Formula; Space group; System; Theory; Deformation potential constant for holes [eV]
NaInS2; R-3m, No. 166; -; strained cells' levels (r2SCAN, without spin-orbit coupling); 2.1
Sc3InS6; R3, No. 146; -; strained cells' levels (r2SCAN, without spin-orbit coupling); 2.3
Zn3Te2Se; Cc, No. 9; -; strained cells' levels (r2SCAN, without spin-orbit coupling); 2.3
stannite Cu2BeSnS4; -; -; strained cells' levels (r2SCAN, without spin-orbit coupling); 1.4
Ag2AlBS4; I-4, No. 82; -; strained cells' levels (r2SCAN, without spin-orbit coupling); 1.6
ZnAl2Se2S2; C2; -; strained cells' levels (r2SCAN, without spin-orbit coupling); 3.0
Mg4TiN4; P-1, No. 2; -; strained cells' levels (r2SCAN, without spin-orbit coupling); 2.6
AgHgTeCl; Pbam, No. 55; -; strained cells' levels (r2SCAN, without spin-orbit coupling); 3.1
Ba2InTaO6; Fm-3m; -; strained cells' levels (r2SCAN, without spin-orbit coupling); 2.6
1T-SnSe2; P-3m1; temperature: 900, bands: hse06, carriers: holes, doping: 19; strained cells' levels (r2SCAN, without spin-orbit coupling); 2.8
Ga4GeSb2Te; I-42m, No. 121; -; strained cells' levels (r2SCAN, without spin-orbit coupling); 2.0
stannite-type CuZn2GaSe4; -; -; strained cells' levels (r2SCAN, without spin-orbit coupling); 1.5